We ran r2SCAN on CsCl-type PrMg and found that its 450 nm reflectance is 55 %, its 550 nm reflectance is 61 %, its 633 nm reflectance is 62 % and its 650 nm reflectance is 61 %.
We ran r2SCAN on Sr2Ni3ZnGe4 in P-4m2, no. 115 and found that its shortest Ni–Ge bond length is 2.41 angstrom, its shortest Zn–Ge bond length is 2.51 angstrom and its shortest Sr–Ge bond length is 3.20 angstrom.